{"compound": "Dy2InTe", "space_group": "P63/mmc", "system": "neutral In vacancy defect, In-rich", "method": "r2SCAN", "defect formation energy [eV]": 2.1}
{"compound": "BaBi3", "space_group": "Pm-3m", "method": "r2SCAN", "compression modulus [GPa]": 42}
{"compound": "Ba2CoF6", "space_group": "I4/mmm", "method": "r2SCAN+U", "largest local moment [μ_B]": 2.59, "spontaneous magnetization [T]": 0.00, "energy by which FM order is favored over the best competing order [meV per magnetic atom]": -36}
{"compound": "MgPt5P", "space_group": "P4/mmm", "system": "(112) slab", "method": "r2SCAN", "surface formation energy [J/m^2]": 1.6}